Simulation summary

* an In vacancy near the interface of amorphous HfO2 on amorphous In2O3, 3.0 Å into the amorphous In2O3 from interface 1: TASK (remark: one site in one model; one charge is only metastable; the glass itself may hold the carrier; includes a wider rearrangement of the stack; a broken-symmetry spin state; the same calculation in HSE06 missed its lab check) transition level above valence band of amorphous In2O3 (+3/+2) -0.28 eV